At the RPBE//rev-vdW-DF2 level, the fragmentation of surface-bound SiHN(C(CH₃)(NCH(CH₃)₂))(CH(CH₃)₂) into the adsorbates N,N'-diisopropylacetamidinate and SiH on the nickel/silicon-terminated (111) face of NiSi (iPr-amd: N,N'-diisopropylacetamidinate) (remark: the surface itself rearranges; the saddle has no imaginary mode on a rigid slab) shows a barrier height from the adsorbed reactant to the transition state of 0.67 eV.